Simulation summary

CdZr(AsO₄)₂ in I4̄m2 / HSE06 with spin-orbit coupling / valley splitting Δ_v of the valence band edge at the HSE06 level: 0.000 meV